First-principles data

We ran non-SCC DFTB (tight binding) on β-quartz SiO2 ((0001) plane strained biaxially by -2%) and found that its strain-induced change in total energy is 4.485 meV/atom and its mean in-plane stress (negative in compression) is -2.747 GPa. When Ti6ZrN7 (C2/m) ((001) plane strained biaxially by -1.5%) is calculated with GFN1-xTB (tight binding), the strain-induced change in total energy is 4.787 meV/atom and the mean in-plane stress (negative in compression) is -6.575 GPa. We ran MACE-MPA-0 (machine-learned potential) on W2MoO9 (Cmmm) (-1% biaxial strain in the (001) plane) and found that its strain-induced change in total energy is 4.072 meV/atom and its mean in-plane stress (negative in compression) is -4.252 GPa. We ran DFT-LDA on B1 InN (ε_[001] = +1.5%, uniaxial) and found that its strain-induced change in total energy is 1.762 meV/atom and its uniaxial stress σ (positive in tension) is 3.147 GPa. We ran MACE-MPA-0 (machine-learned potential) on RuTiPb2O6 (Pmm2) ((001) plane strained biaxially by +1.6%) and found that its strain-induced change in total energy is 3.662 meV/atom and its mean in-plane stress (negative in compression) is 2.801 GPa. When ordered In0.25Ga0.25Al0.5Sb (P-4m2) (ε_[110] = -1%, uniaxial) is calculated with PET-OMAD-S+D3(BJ) (machine-learned potential), the strain-induced change in total energy is 0.389 meV/atom and the uniaxial stress σ (positive in tension) is -0.425 GPa. When Ag2SrSi2 (I4/mmm) ((001) plane strained biaxially by +3%) is calculated with PET-MAD-S 1.6 (machine-learned potential), the strain-induced change in total energy is 11.95 meV/atom and the mean in-plane stress (negative in compression) is 3.001 GPa. When AlInScN3 (P3m1) (strained +1.8% in shear between [1-100] and [0001]) is calculated with PET-OMat-S (machine-learned potential), the strain-induced change in total energy is 1.116 meV/atom and the shear stress is 1.866 GPa. We ran GGA-PBEsol on SnSi2O6 (C2) ((001) plane strained biaxially by +1.5%) and found that its strain-induced change in total energy is 0.828 meV/atom and its mean in-plane stress (negative in compression) is 0.825 GPa. We ran PET-OMAD-S (machine-learned potential) on MgNa2GeO4 (C2/m) ((001) plane strained biaxially by +1.5%) and found that its strain-induced change in total energy is 3.432 meV/atom and its mean in-plane stress (negative in compression) is 3.435 GPa. We ran CHGNet 0.3.0 (machine-learned potential) on Ba2NF (P-3m1) ((0001) plane strained biaxially by +3%) and found that its strain-induced change in total energy is 8.683 meV/atom and its mean in-plane stress (negative in compression) is 1.783 GPa. We ran PET-OMAD-S (machine-learned potential) on ordered Ta1.5Nb1.5Ge (R32) (ε_[0001] = +1.5%, uniaxial) and found that its strain-induced change in total energy is 1.822 meV/atom and its uniaxial stress σ (positive in tension) is 2.320 GPa.